Computed values

1. ScCoBC (Pmm2), superlattice with 2/2 periodicity: r²SCAN density of states within about 0.4 eV of the Fermi level 0.525 states/eV per atom
2. Ta5VAu2 (P-4m2): PBEsol density of states within about 0.4 eV of the Fermi level 1.082 states/eV per atom, spin polarisation near the Fermi level 8.64 %, largest spin moment on one atom 0.943 μB